{"formula": "Ni5GaSe2", "sg": "I4/mmm", "xc": "r²SCAN+rVV10", "remark": "metallic, and in good metals electrons carry most of the heat", "K/μ": 1.53, "longitudinal sound velocity [km s⁻¹]": 3.83, "transverse speed of sound [km s⁻¹]": 2.26, "v_m [km s⁻¹]": 2.51, "Debye temperature θ_D [K]": 306, "minimum phonon thermal conductivity [W m⁻¹ K⁻¹]": 0.78}